Simulation summary

[PET-OMat-S (machine-learned potential)] (11-20)-oriented dicalcium nitride surface in R-3m, 8.9 Å thin film: surface energy per unit area = 0.7 J m-2
[EAM (force field)] (001)-oriented cobalt surface in Fm-3m, 8.8 Å thin film: surface energy per unit area = 2.4 J m-2; vs experiment: Co (Fm-3m): mean surface energy = 1.95 J/m² (solid at melting point)
[DFT (PBEsol)] (111)-oriented vacancy-ordered double perovskite cesium zirconium iodide surface, 20.0 Å thin film: surface energy per unit area = 0.1 J m-2
[SevenNet-l3i5 (machine-learned potential)] (11-20)-oriented HfMoN2 surface in P-6m2, 4.5 Å thin film: surface energy per unit area = 1.6 J m-2